First-principles data

crystal & space group & case & functional & remark & result \\
\hline
copper indium aluminum telluride (Cu$_{2}$InAlTe$_{4}$) & I-4 & (100) facet, 6.1 Å thick & hybrid DFT (HSE06) & - & average nearest-neighbor distance 2.592 Å; slab thickness between the outermost nuclei 5.854 Å; separation of the closest pair of atoms 2.487 Å \\
tin nickel fluoride (Sn$_{2}$NiF$_{6}$) & P-3 & atomically thin sheet, 2-layer & r²SCAN+rVV10 & - & average nearest-neighbor distance 2.068 Å; thickness t measured between outermost atomic centres 6.090 Å; mean interlayer d-spacing 4.316 Å \\
intermetallic La$_{4}$AgIn (110) surface & P4/mmm & 8.3 Å thick & DFT (r2SCAN) & - & average nearest-neighbor distance 3.225 Å; slab thickness between the outermost nuclei 6.188 Å; separation of the closest pair of atoms 3.148 Å \\
intermetallic NbRh (101) surface & P4/mmm & 11.4 Å thick & DFT (r2SCAN) & doubtful: the cells may differ in a second way, such as a distortion that only some of them made, so their differences needn't come from the stated change & average nearest-neighbor distance 2.660 Å; slab thickness between the outermost nuclei 9.310 Å; separation of the closest pair of atoms 2.645 Å \\
TiPd2 & I4/mmm & (001) surface, 17.2 Å film & DFT (r2SCAN) & - & average nearest-neighbor distance 2.665 Å; slab thickness between the outermost nuclei 15.74 Å; separation of the closest pair of atoms 2.645 Å \\
AuPd2InSn2 & - & (10-10) film, about 12 Å thick (on the ordered crystal's own axes), with Bi for the outermost Sn & DFT-PBEsol & - & average nearest-neighbor distance 2.724 Å; thickness t measured between outermost atomic centres 10.50 Å; shortest interatomic distance between a substituted site and the remainder of the film 2.928 Å \\
BaRh2Sb & R-3m & (10-10) surface, 6.5 Å film & DFT (r2SCAN) & - & average nearest-neighbor distance 2.703 Å; slab thickness between the outermost nuclei 5.309 Å; separation of the closest pair of atoms 2.515 Å \\
Hg2Zn3Te5 & R3m & (11-20) surface, 8.8 Å film & hybrid DFT (HSE06) & - & average nearest-neighbor distance 2.654 Å; slab thickness between the outermost nuclei 7.525 Å; separation of the closest pair of atoms 2.601 Å \\
intermetallic Sc$_{3}$Ru$_{2}$Cu (110) surface & P4/mmm & 6.8 Å thick & DFT (r2SCAN) & - & average nearest-neighbor distance 2.686 Å; slab thickness between the outermost nuclei 4.572 Å; separation of the closest pair of atoms 2.611 Å \\
intermetallic SrAu$_{2}$Zn$_{2}$ (100) surface & P4/nmm & 4.5 Å thick & DFT (r2SCAN) & - & average nearest-neighbor distance 2.692 Å; slab thickness between the outermost nuclei 2.704 Å; separation of the closest pair of atoms 2.563 Å \\
intermetallic IrCo$_{5}$ (10-10) surface & P-62m & 15.1 Å thick & DFT-PBEsol & - & average nearest-neighbor distance 2.442 Å; slab thickness between the outermost nuclei 13.65 Å; separation of the closest pair of atoms 2.342 Å \\
L12 MnPd$_{3}$ (111) surface & - & 4.4 Å thick & DFT-PBEsol & - & average nearest-neighbor distance 2.636 Å; slab thickness between the outermost nuclei 2.233 Å; separation of the closest pair of atoms 2.636 Å \\
CoNiAs & P-62m & (10-10) surface, 10.4 Å film & DFT (r2SCAN) & - & average nearest-neighbor distance 2.287 Å; slab thickness between the outermost nuclei 8.867 Å; separation of the closest pair of atoms 2.227 Å \\
intermetallic MgGa$_{3}$ (111) surface & Pm-3m & 11.9 Å thick & DFT (r2SCAN) & - & average nearest-neighbor distance 2.888 Å; slab thickness between the outermost nuclei 9.564 Å; separation of the closest pair of atoms 2.865 Å \\
intermetallic Zr$_{3}$ZnIn$_{2}$ (110) surface & P4/mmm & 4.4 Å thick & DFT (r2SCAN) & - & average nearest-neighbor distance 2.911 Å; slab thickness between the outermost nuclei 2.383 Å; separation of the closest pair of atoms 2.698 Å \\
Pt1 S1 Se1 & Pm & atomically thin sheet, 2-layer & HSE06+D3 & - & average nearest-neighbor distance 2.409 Å; thickness t measured between outermost atomic centres 8.189 Å; mean interlayer d-spacing 5.346 Å \\